Computed values

Rb2TiH6 [P-6m2]; r²SCAN; magnetic moment per atom 0.00 Bohr magnetons per atom
Ag3CuF6 [P21/c]; r²SCAN+rVV10; magnetic moment per atom 0.20 Bohr magnetons per atom